Computed values

amorphous SiO2 with 4.1×10¹⁴ OH/cm², diethylzinc adsorbed on a full inhibitor layer of (dimethylamino)trimethylsilane (bound by SiMe3(NMe2) + H* → SiC3H9* + C2H7N; 2.8 per nm²), less one molecule per cell,, 1.45 nm² cell | transition-state theory on HSE06-D3(BJ)//r²SCAN+rVV10 (remark: not checked against measurements; one patch of a glass that a learned potential made; the slab has a lower form; with estimated vibrations) | molecular desorption activation energy from the local Arrhenius slope at 250 °C 0.66 eV | common logarithm of k_des in s⁻¹ for the molecularly adsorbed species leaving intact at 150 °C 9.1 | common logarithm of k_des in s⁻¹ for the molecularly adsorbed species leaving intact at 250 °C 10.6 | common logarithm of k_des in s⁻¹ for the molecularly adsorbed species leaving intact at 350 °C 11.6
amorphous HfO2 with 6.7×10¹⁴ OH/cm², bis(dimethylamino)dimethylsilane adsorbed, 1.19 nm² cell | transition-state theory on rev-vdW-DF2//r²SCAN+rVV10 (remark: not checked against measurements; one patch of a glass that a learned potential made) | molecular desorption activation energy from the local Arrhenius slope at 250 °C 0.82 eV | common logarithm of k_des in s⁻¹ for the molecularly adsorbed species leaving intact at 150 °C 10.1 | common logarithm of k_des in s⁻¹ for the molecularly adsorbed species leaving intact at 250 °C 12.0